r²SCAN gives Mn3CuP2O9 (space group P-1) a net magnetic moment μ of 0.00 μB/atom.
SCAN predicts that TiHf$_{2}$NbO$_{8}$ (space group Pmmm) ((100)-plane biaxial strain: -1.2%) has a net magnetic moment μ of 0.04 μB/atom.
LAK predicts that La$_{3}$TiSc$_{2}$O$_{9}$ (space group Cmmm) has a net magnetic moment μ of 0.06 μB/atom.
LDA predicts that Mn$_{2}$ZnAl (space group P4/mmm) (strained +2.25% in shear between [110] and [001]) has a net magnetic moment μ of 1.19 μB/atom.
GGA-PBE predicts that TiMn5Sn2 (space group Amm2) (+3% biaxial strain in the (100) plane) (remark: doubtful) has a net magnetic moment μ of 1.20 μB/atom.
GGA-PBE gives HfZrVN$_{3}$ (space group Imm2) ((001)-plane biaxial strain: -2%) a net magnetic moment μ of 0.22 μB/atom.
PBE+U predicts that Gd$_{3}$Pd$_{4}$Si$_{4}$ (space group Immm) has a net magnetic moment μ of 1.98 μB/atom.
GGA-PBEsol predicts that CrMnB$_{8}$ (space group C2/m) has a net magnetic moment μ of 0.05 μB/atom.
PBE+U gives Eu$_{3}$Rh$_{4}$Si$_{16}$ (space group I4/mmm) a net magnetic moment μ of 0.30 μB/atom.
GGA-PBEsol predicts that PbFe$_{2}$SnO$_{6}$ (space group P4/mmm) (at 1.5 GPa) has a net magnetic moment μ of 0.64 μB/atom.
GGA-PBE predicts that TiTa$_{2}$NbO$_{8}$ (space group Cmmm) has a net magnetic moment μ of 0.10 μB/atom.
r²SCAN predicts that MnCoPt$_{2}$ (space group Pmmm) has a net magnetic moment μ of 0.00 μB/atom.
LDA predicts that VTa2NbO8 (space group Cmm2) (+2% biaxial strain in the (001) plane, other dimensions held) has a net magnetic moment μ of 0.25 μB/atom.
GGA-PBEsol predicts that lead iron tantalate (space group P4/mmm) has a net magnetic moment μ of 0.41 μB/atom.
BLYP gives TiCr2Ge6 (space group C222) a net magnetic moment μ of 0.28 μB/atom.
GGA-PBE predicts that Li2Co9In3C4 (space group P6/mmm) has a net magnetic moment μ of 0.06 μB/atom.
LDA gives manganese pyrophosphate (space group P2$_{1}$/c) ((001)-plane biaxial strain: -0.8%) (remark: not the ground state) a net magnetic moment μ of 0.91 μB/atom.
LDA predicts that Cs$_{2}$TlFeF$_{6}$ (space group Fm-3m) (strained +1.12% in shear between [110] and [001]) has a net magnetic moment μ of 0.50 μB/atom.
GGA-PBE predicts that PdCuNiSn (space group F-43m) (on the lattice of AgCuNiSn) has a net magnetic moment μ of 0.00 μB/atom.
GGA-PBEsol predicts that Ti3VO8 (space group C2/m) (+1.5% biaxial strain in the (100) plane, other dimensions held) has a net magnetic moment μ of 0.08 μB/atom.
GGA-PBEsol gives Fe6GeSi (space group P4/mmm) (-1% biaxial strain in the (001) plane) a net magnetic moment μ of 1.53 μB/atom.
PBE+U gives BaLuNi$_{2}$O$_{5}$ (space group P4/mmm) a net magnetic moment μ of 0.33 μB/atom.
r²SCAN gives Co3InAlO6 (space group Cm) a net magnetic moment μ of 0.00 μB/atom.
GGA-PBE predicts that La2MnAlO6 (space group P4/mmm) has a net magnetic moment μ of 0.33 μB/atom.
GGA-PBEsol gives ilmenite CoMnO$_{3}$ ((0001)-plane biaxial strain: +0.8%) (remark: not the ground state) a net magnetic moment μ of 1.18 μB/atom. Experimentally, unstrained CoMnO3 (ilmenite, R-3) has a saturation moment per atom of 0.14 μB (approximate, per formula unit).
r²SCAN predicts that BaSrCoNiO$_{5}$ (space group Pmmm) has a net magnetic moment μ of 0.50 μB/atom.
GGA-PBE predicts that La$_{2}$Mn$_{2}$O$_{3}$Se$_{2}$ (space group I4/mmm) (AFM, alternating (101) planes) has a net magnetic moment μ of 0.00 μB/atom.
GGA-PBEsol gives Na$_{2}$CoGeO$_{4}$ (space group Pmn2$_{1}$) ((100)-plane biaxial strain: -2%) a net magnetic moment μ of 0.38 μB/atom.
HSE03 predicts that Ti4Cr3N7 (space group C2/m) has a net magnetic moment μ of 0.45 μB/atom.
LDA gives tetragonal Ga2Pd2Sm (space group I4/mmm) (biaxially strained by -2% in the (110) plane) a net magnetic moment μ of 1.19 μB/atom.
GGA-PBE gives Fe$_{2}$Co$_{3}$Ni$_{2}$ (space group I4mm) (uniaxial ε_[110] = +3.6%, ε$_{⊥}$ = 0) a net magnetic moment μ of 1.64 μB/atom.
GGA-PBEsol predicts that W$_{2}$Rh$_{3}$Co$_{3}$ (space group Amm2) has a net magnetic moment μ of 0.19 μB/atom.